Computed values

compound	space group	system	theory	remark	theoretical lowest direct band-gap energy E$_{dir}$ [eV]
In$_{4}$Te$_{2}$SeS	R3m	+2.25% biaxial strain in the (0001) plane	optB88-vdW	doubtful: the gap is so narrow that the bands may be crossed or inverted	0.113
C$_{10}$H$_{2}$F$_{4}$O$_{2}$Te	P$\bar{1}$	-	OFR2	-	2.624
H$_{3}$PO$_{4}$	Cm	at 2 GPa	DD-RSH-CAM	-	11.41
Mg8SSe7	P3m1	-	mBJ	-	4.104
CdHgZn$_{2}$Te$_{4}$	Cm	+1% biaxial strain in the (001) plane	HSE06@PBE	-	1.005
AgH2PO4	Fdd2	-	DFT (LDA)	-	2.931
MgAc2O4	I4/mmm	-	sX-LDA	-	3.798
Sn$_{4}$HfS$_{4}$Se$_{6}$	P3m1	-	rev-vdW-DF2	-	0.913